compound  symmetry  functional  density of states within about 0.2 eV of the Fermi level [states/eV per atom]
Nb2Zr2C3N  R-3m  PBEsol  0.352